Simulation summary

When a (001) slab of Ba2HfO4 [I4/mmm] is calculated with band alignment in G0W0 (on r2SCAN's bands), the ionisation energy of the most stable surface (G₀W₀) is 5.10 eV and the EA (G0W0) is -0.23 eV.
We ran band alignment in G0W0 (on r2SCAN's bands) on a (001) slab of Na6Ca(SO4)4 [P-1] (remark: about 1.3 eV more on a face of like energy) and found that its ionisation energy of the most stable surface (G₀W₀) is 8.76 eV and its EA (G0W0) is -0.57 eV.
We ran band alignment in G0W0 (on r2SCAN's bands) on the (001) surface of TlTc2O8 [P-1] and found that its ionisation energy of the most stable surface (G₀W₀) is 9.51 eV and its EA (G0W0) is 5.68 eV.
When a (101) slab of Rb2LiPtF5 [P4/mmm] is calculated with band alignment in G0W0 (on r2SCAN's bands) (remark: about 1.6 eV more on a face of like energy), the ionisation energy of the most stable surface (G₀W₀) is 6.61 eV and the EA (G0W0) is 0.43 eV.
When a (11-20) slab of Ca4Ta2O9 [P3c1] is calculated with G₀W₀@r2SCAN, with the vacuum from r2SCAN (remark: a learned potential puts a cut that couldn't be used 0.18 J/m² lower), the ionisation energy of the most stable surface (G₀W₀) is 7.44 eV and the EA (G0W0, most stable surface) is 1.12 eV.
When a (100) slab of CaSi2O5 [P2_1/c] is calculated with band alignment in G0W0 (on r2SCAN's bands) (remark: about 3.3 eV more on a face of like energy), the ionisation energy of the most stable surface (G₀W₀) is 6.57 eV and the EA (G0W0, most stable surface) is -1.77 eV.
When a (001) slab of Li2(NH3)2AsH [C2] is calculated with band alignment in G0W0 (on r2SCAN's bands), the ionisation energy of the most stable surface (G₀W₀) is 4.09 eV and the EA (G0W0) is 0.39 eV.
When a (001) slab of Rb2CaHfO4 [Pbcm] is calculated with band alignment in G0W0 (on r2SCAN's bands), the ionisation energy of the most stable surface (G₀W₀) is 2.81 eV and the EA (G0W0) is -3.68 eV.